Computed values

According to r²SCAN+D4, bismuth diselenide (BiSe₂) (C2/m) has a density of 7.21 g/cm³ and a formation energy with respect to competing phases of 17 meV per atom.

At the r2SCAN level, Lu₂C (R3̄m) shows a volume per atom of 20.6 Å3/atom.

According to HSE06, SmInS3 (Pnma) (remark: 4f levels left out) has a calculated electronic band gap of 1.66 eV.

At the r²SCAN+rVV10 level, Sr₄GeAs₄ (P4̄3n) shows a volume per atom of 29.0 Å3/atom.